Calculated properties

hexagonal Ti<sub>3</sub>Ir<sub>2</sub>In<sub>3</sub> (space group P-62m, hexagonal) by mBEEF (remark: doubtful: it includes the strain energy of another functional's geometry) → E<sub>form</sub> -0.61 eV atom⁻¹
TiRuRhGe (space group F-43m) by WC (remark: doubtful: it includes the strain energy of another functional's geometry) → E<sub>form</sub> -0.65 eV atom⁻¹
tetragonal ZrTa<sub>2</sub>Al<sub>4</sub> (space group I4/mmm, tetragonal) by AM05 → E<sub>form</sub> -0.36 eV atom⁻¹
monoclinic SrAs<sub>3</sub> (space group C2/m, monoclinic) by HSE06 → E<sub>form</sub> -0.70 eV atom⁻¹
tetragonal Cd<sub>4</sub>S<sub>3</sub>Se (space group I4/mmm, tetragonal) by HSE06 → E<sub>form</sub> -0.63 eV atom⁻¹
rhombohedral GaAl<sub>3</sub>P<sub>2</sub>As<sub>2</sub> (space group R3m, rhombohedral) by SevenNet-0 (machine-learned potential) → E<sub>form</sub> -0.52 eV atom⁻¹
In2Al2AsBi3 (space group P3m1) by LAK → E<sub>form</sub> -0.09 eV atom⁻¹
K2LiInCl6 (space group P-3m1) by r2SCAN+D3(BJ)-ATM → E<sub>form</sub> -1.94 eV atom⁻¹
rhombohedral Sc<sub>2</sub>CO (space group R-3m, rhombohedral) by MACE-MPA-0 (machine-learned potential) → E<sub>form</sub> -1.83 eV atom⁻¹
monoclinic Sc<sub>2</sub>C<sub>3</sub>N<sub>6</sub> (space group C2/m, monoclinic) by SCAN (remark: doubtful: it includes the strain energy of another functional's geometry) → E<sub>form</sub> -0.87 eV atom⁻¹
trigonal VMn<sub>3</sub>Ge<sub>2</sub>C<sub>2</sub> (space group P3m1, trigonal) by PET-OMat-S (machine-learned potential) → E<sub>form</sub> -0.22 eV atom⁻¹
Ca2PtAuP2 (space group P-6m2) by PBEsol+SOC (remark: doubtful: it includes the strain energy of another functional's geometry) → E<sub>form</sub> -1.03 eV atom⁻¹
rhombohedral Pb<sub>4</sub>SnSe<sub>3</sub>Te<sub>2</sub> (space group R3m, rhombohedral) by PET-OMat-S (machine-learned potential) → E<sub>form</sub> -0.47 eV atom⁻¹
ScNbO4 (space group I41/amd) by PBEsol → E<sub>form</sub> -3.00 eV atom⁻¹
tetragonal CaRu<sub>2</sub>GeP (space group I4mm, tetragonal) by PET-OMat-S (machine-learned potential) → E<sub>form</sub> -0.74 eV atom⁻¹
BaPd2P4 (space group I4/mmm) by HSE06 (remark: doubtful: it includes the strain energy of another functional's geometry) → E<sub>form</sub> -0.80 eV atom⁻¹
orthorhombic HgZn<sub>4</sub>Te<sub>5</sub> (space group Imm2, orthorhombic) by PBEsol → E<sub>form</sub> -0.34 eV atom⁻¹
trigonal MgBe<sub>7</sub>S<sub>5</sub>Se<sub>3</sub> (space group P3m1, trigonal) by GAM → E<sub>form</sub> -0.42 eV atom⁻¹
orthorhombic InCu<sub>2</sub>Bi (space group Pmmn, orthorhombic) by PET-OMat-S (machine-learned potential) → E<sub>form</sub> 0.08 eV atom⁻¹
orthorhombic Pb<sub>2</sub>Sb<sub>2</sub>O<sub>7</sub> (space group Imma, orthorhombic) by r2SCAN+rVV10 → E<sub>form</sub> -1.57 eV atom⁻¹
Sn6S3TeSe2 (space group Cm) by PBEsol → E<sub>form</sub> -0.42 eV atom⁻¹
tetragonal Ti<sub>3</sub>MoSi<sub>2</sub> (space group P4/mmm, tetragonal) by r2SCAN → E<sub>form</sub> -0.47 eV atom⁻¹
cubic TiIrBi (space group F-43m, cubic) by r2SCAN → E<sub>form</sub> -0.58 eV atom⁻¹
orthorhombic ZrV<sub>3</sub>C<sub>4</sub> (space group Pmmm, orthorhombic) by PBEsol → E<sub>form</sub> -0.50 eV atom⁻¹